BEEF-vdW gives Ag2Sn (Cmcm) an electronic density of states near the Fermi level (within about 0.4 eV) of 0.348 states/eV per atom.

r²SCAN gives CuSiAsTe (R3m) (remark: without LO-TO splitting) an ω<sub>max</sub>(Γ) of 366 1/cm.